[PBEsol] Ca2ScAg3 (#123): D(E) averaged from about 0.2 eV below to about 0.2 eV above E_F = 0.750 states/eV per atom, Voigt–Reuss–Hill shear modulus = 21.64 GPa, VRH Young's modulus = 57.24 GPa, single-crystal elastic constant C11 = 72.37 GPa, single-crystal elastic constant C12 = 47.02 GPa, single-crystal elastic constant C13 = 41.47 GPa
[PBEsol] TiAgCu4 (#216): D(E) averaged from about 0.2 eV below to about 0.2 eV above E_F = 0.693 states/eV per atom, Voigt–Reuss–Hill shear modulus = 71.41 GPa, VRH Young's modulus = 186.2 GPa, single-crystal elastic constant C11 = 239.0 GPa, single-crystal elastic constant C12 = 117.5 GPa, single-crystal elastic constant C44 = 79.56 GPa
[BLYP] Mg2Y2LuIn (#164): D(E) averaged from about 0.2 eV below to about 0.2 eV above E_F = 0.858 states/eV per atom
[HSE06] Pd (#225): D(E) averaged from about 0.2 eV below to about 0.2 eV above E_F = 1.494 states/eV per atom, avg. Fermi velocity v_F = 3.750 10⁵ m/s
[HISS] anti-CdI2-type Ti2O, uniaxial strain ∥ [1-100]: -2%: D(E) averaged from about 0.2 eV below to about 0.2 eV above E_F = 0.230 states/eV per atom, avg. Fermi velocity v_F = 5.478 10⁵ m/s, E_strain = 4.822 meV per atom, longitudinal stress in uniaxial tension (+) or compression (−) = -6.795 GPa
[HSE06] NiPt5Fe2 (#139): D(E) averaged from about 0.2 eV below to about 0.2 eV above E_F = 0.336 states/eV per atom, spin polarisation near the Fermi level = -36.41 %, maximum local spin moment = 3.806 μB
[PBEsol+D3(BJ)] BaSrCa2Zn (#123): D(E) averaged from about 0.2 eV below to about 0.2 eV above E_F = 1.240 states/eV per atom
[optB88-vdW] SrMgCd2Zn2 (#164): D(E) averaged from about 0.2 eV below to about 0.2 eV above E_F = 0.483 states/eV per atom
[SCAN] ZrNi2In (#194): D(E) averaged from about 0.2 eV below to about 0.2 eV above E_F = 0.594 states/eV per atom
[PBEsol+SOC] TaGe2 (P4/nmm): D(E) averaged from about 0.2 eV below to about 0.2 eV above E_F = 0.381 states/eV per atom
[PBEsol] Ca2La4CoNi3 (#8), ε_biax = -1% in the (001) plane: D(E) averaged from about 0.2 eV below to about 0.2 eV above E_F = 0.834 states/eV per atom, E_strain = 1.328 meV per atom, mean biaxial stress (tension positive) = -0.862 GPa
[TM] ordered Hf0.5Zr1.5P (#107): D(E) averaged from about 0.2 eV below to about 0.2 eV above E_F = 0.572 states/eV per atom